Calculated properties

silicon-I, substitutional Bi dopant neighboring a substitutional Se dopant (Bi_{Si}–Se_{Si}), most stable geometry for each charge state; r2SCAN; lowest principal value of the elastic dipole (positive if it expands the crystal) (charge 0) 8.7 eV; middle principal value of the elastic dipole (positive if it expands the crystal) (charge 0) 8.7 eV; highest principal value of the elastic dipole (positive if it expands the crystal) (charge 0) 15.6 eV
wurtzite aluminum nitride, Al-site B neighboring Al-site Be (B_{Al}–Be_{Al}), most stable geometry for each charge state; HSE06 (remark: not checked against measurements); lowest principal value of the elastic dipole (positive if it expands the crystal) (charge -1, Fermi level at the valence band top) -23.7 eV; middle principal value of the elastic dipole (positive if it expands the crystal) (charge -1, Fermi level at the valence band top) -16.0 eV; highest principal value of the elastic dipole (positive if it expands the crystal) (charge -1, Fermi level at the valence band top) -14.5 eV